First-principles data

Cu₃Si [Pmm2] by LDA (remark: doubtful: it includes the strain energy of another functional's geometry) -> ΔHf -0.05 eV per atom [observed: Cu3Si (phase not stated): formation enthalpy = -0.0352 eV/atom]
SrScZn₂Ga₂ [P-3m1] by PBEsol -> ΔHf -0.50 eV per atom
Ta₄CN [C2/m] by revTPSS (remark: doubtful: it includes the strain energy of another functional's geometry) -> ΔHf -0.79 eV per atom
In₃Ga₂B₂P₇ [R3m] by N12 (remark: doubtful: it includes the strain energy of another functional's geometry) -> ΔHf -0.01 eV per atom
ZnAg₃Zr₄Bi₄ [I4mm] by HSE06 -> ΔHf -0.23 eV per atom
Ba2Sr4Se3Te3 [C2/m] by r²SCAN -> ΔHf -2.20 eV per atom
HfTa₂WC₄ [Pmm2] by HSE06 (remark: doubtful: it includes the strain energy of another functional's geometry) -> ΔHf -0.58 eV per atom
stannite Ag₂CdSnS₄ by MACE-MPA-0 (machine-learned potential) -> ΔHf -0.36 eV per atom [observed: Ag2CdSnS4 (phase not stated): formation enthalpy = -383.3 kJ/mol (298 K)]
PdSi₂ [I4/mcm] by SevenNet-0 (machine-learned potential) -> ΔHf -0.18 eV per atom
BaNb₂O₆ [C2/m] by WC (remark: doubtful: it includes the strain energy of another functional's geometry) -> ΔHf -2.89 eV per atom
BaFeRhP₂ [I-4m2] by TPSS -> ΔHf -0.88 eV per atom
HfTaW₂Si₂ [Fmm2] by revTPSS (remark: doubtful: it includes the strain energy of another functional's geometry) -> ΔHf -0.44 eV per atom
TaAlPt₄ [F-43m] by LDA (remark: doubtful: it includes the strain energy of another functional's geometry) -> ΔHf -0.20 eV per atom
Ca₂AlTaO₆ [Fm-3m] by r²SCAN -> ΔHf -3.31 eV per atom
Mg₃WAs₃ [Cmcm] by LDA -> ΔHf -0.07 eV per atom
AuSnBi [F-43m] by LDA -> ΔHf -0.09 eV per atom
LaIrAl₃ [I4mm] by LDA -> ΔHf -0.68 eV per atom
Cd₂Mg₄S₅Se [R3m] by PBEsol -> ΔHf -1.13 eV per atom
half-Heusler MgAgSb by PBEsol -> ΔHf -0.25 eV per atom
CsCl-type RuSi [Pm-3m] by HSE06 (remark: doubtful: it includes the strain energy of another functional's geometry) -> ΔHf -0.84 eV per atom [observed: RuSi (phase not stated): formation enthalpy = -84.5 kJ/mol (298 K)]
Zr₃WIn₂C₂ [P3m1] by PET-MAD-S 1.6 (machine-learned potential) -> ΔHf -0.60 eV per atom
Sc₂RuCo [P4/mmm] by HSE06 -> ΔHf -0.47 eV per atom
NaLi₂PBr₆ [R-3] by PBEsol -> ΔHf -1.16 eV per atom
Ag₃BiS₄ [I-42m] by r2SCAN+D4+SOC -> ΔHf -0.10 eV per atom
InAlB₂P₄ [Pmm2] by r2SCAN+D3(BJ) (remark: doubtful: it includes the strain energy of another functional's geometry) -> ΔHf -0.18 eV per atom
CsKLiInCl6 [P3m1] by PBEsol -> ΔHf -1.70 eV per atom
IrRhIn2 [Fm-3m] by PBEsol+SOC -> ΔHf -0.23 eV per atom
Sr₅Se₂S₂Te [Cm] by r2SCAN+D4 (remark: doubtful: it includes the strain energy of another functional's geometry) -> ΔHf -2.34 eV per atom
HfZrSnC [P-3m1] by HSE06 -> ΔHf -0.90 eV per atom
Hf3ZrC4 [Pm-3m] by PET-OMAD-S (machine-learned potential) -> ΔHf -0.99 eV per atom
Nb2Pd [P4/nmm] by TPSS -> ΔHf -0.21 eV per atom
W2MnRu [Fm-3m] by rMS-RPBEl -> ΔHf 0.25 eV per atom